Calculated properties

Crystal  Space group  System  Method  Result
YAg4Zn2  I4/mmm  (110) surface  r2SCAN meta-GGA  surface energy 0.97 J/m2
Ni2Sc6Si  No. 189  -  r²SCAN, from the optical spectrum  plasma energy of the free electrons 2.09 eV